Calculated properties

Q: What does r2SCAN meta-GGA give for Ti substituting for vanadium in rhombohedral Zr-V-Cr compound Zr2V3Cr (R-3m, No. 166) (1-in-12 replacement)?
A: The electronic DOS in a window of about ±0.4 eV centered on the Fermi energy is 1.343 states/eV per atom.

Q: What does DFT (PBEsol) give for the (101) face of tetragonal La-Ag-Cu compound La5Ag4Cu (P4/mmm, No. 123) (film 7.2 angstroms in thickness)?
A: The vacuum work function is 3.22 eV.

Task: estimate the PET-MAD-S 1.6 (machine-learned potential) result for Rh3S8 (R-3).
Answer: E_f -0.54 eV atom⁻¹

Task: estimate the r2SCAN meta-GGA result for a neutral vacancy on the Hf sublattice (next to 9 Ag and 1 Pd) in tetragonal Hf-Pd-Ag compound Hf2PdAg3 (P4mm, No. 99) (24-atom supercell).
Answer: electronic DOS in a window of about ±0.4 eV centered on the Fermi energy 0.413 states/eV per atom

Task: estimate the DFT-LDA result for the (001) face of tetragonal Au-Al compound Au2Al (I4_1/amd, No. 141) (film 11.4 angstroms in thickness).
Answer: vacuum work function 4.66 eV

Q: What does LDA+SOC give for the (110) face of tetragonal Y2TeSe (P4mm, No. 99) (film 11.6 angstroms in thickness)?
A: The vacuum work function is 3.33 eV.

Task: estimate the AM05 result for the (100) surface of Y4CSn2 (I4/mmm) (11.8 Å film) (remark: doubtful: it includes the strain energy of another functional's geometry).
Answer: surface energy 1.24 J/m^2

Q: What does DFT (PBEsol) give for Ti5Ru (P4/mmm)?
A: The elastic constant C33 is 167.1 GPa, the elastic constant C44 is 74.30 GPa, the polycrystalline Poisson's ratio ν (Hill average) is 0.307, the polycrystalline longitudinal sound velocity is 6.063 km/s, the vt (polycrystal) is 3.197 km/s and the θD from the mean sound velocity is 424.6 K.

Task: estimate the HISS result for the (10-11) face of rhombohedral Zr-Mn compound Zr6Mn7 (R-3m, No. 166) (film 4.2 angstroms in thickness).
Answer: vacuum work function 3.29 eV

Task: estimate the PBE0-1/3 result for Se substituting for O (site 1 of 5) in orthorhombic BaMgTe2O7 (Ama2, No. 40) (1-in-28 replacement).
Answer: calculated largest Eg near the Fermi energy 4.543 eV and calculated highest occupied to lowest unoccupied eigenvalue gap 4.543 eV

Q: What does rVV10 give for Se substituting for I (site 3 of 4) in triclinic HgI2Cl (P1, No. 1) (1-in-16 replacement)?
A: The energy of substitution is 1.43 eV.

Task: estimate the DFT-LDA result for a neutral vacancy on the Al sublattice (site 1 of 2) in tetragonal Y-In-Al compound Y5InAl4 (P4/mmm, No. 123) (relative to the pure elements, supercell of 40 atoms) (remark: doubtful: it includes the strain energy of another functional's geometry).
Answer: E_form 1.39 eV

Task: estimate the r2SCAN+rVV10 result for NbRu5NiAl5 (I-4m2).
Answer: electronic DOS in a window of about ±0.4 eV centered on the Fermi energy 0.421 states/eV per atom

Q: What does HSE06 hybrid DFT give for hexagonal Zr-Cu-Sn compound ZrCuSn (P6_3mc, No. 186)?
A: The electronic DOS in a window of about ±0.2 eV centered on the Fermi energy is 0.336 states/eV per atom.

Q: What does PBEsol+DMFT give for monoclinic lead ruthenium bismuth oxide Pb2RuBiO6 (P2_1/c, No. 14) (remark: not the ground state)?
A: The maximum dynamically screened moment of a d shell in the paramagnetic state is 2.347 μ_B and the largest equal-time local magnetic moment of any d shell is 2.666 μ_B.

Task: estimate the DFT (PBEsol) result for orthorhombic InGeI3 (Cmcm, No. 63).
Answer: electron effective mass m* 0.29 m_e